DFT results

r2SCAN+rVV10 gives MoO2Cl2 adsorbed on a full inhibitor layer of aniline (bound by aniline → C6H6N* + ½ H2; 2.0 per nm²) on bare cobalt(0001) (1.47 nm² surface unit cell) (remark: the inhibitors move aside, over an unknown barrier) a minimum O(molecule)–Co(surface) distance of 1.92 Å, a minimum Mo(molecule)–Co(surface) distance of 2.51 Å, a height of the precursor Mo atom above the topmost heavy atom of the undisturbed layer of 0.1 Å and a total Bader charge of the adsorbed molecule of -1.65 e.